compound	space group	system	method	average DOS within approximately ±0.4 eV of the Fermi level [states/eV per atom]
NbVMo₈Si₆	C2, #5	neutral vacant silicon site (next to 8 Mo, 1 Nb and 1 V), 32-atom supercell	r²SCAN	0.623
NbPt₉Ga₂	P4/mmm, #123	cadmium substitutional on gallium, 1/4 substitution	GGA-PBEsol	0.486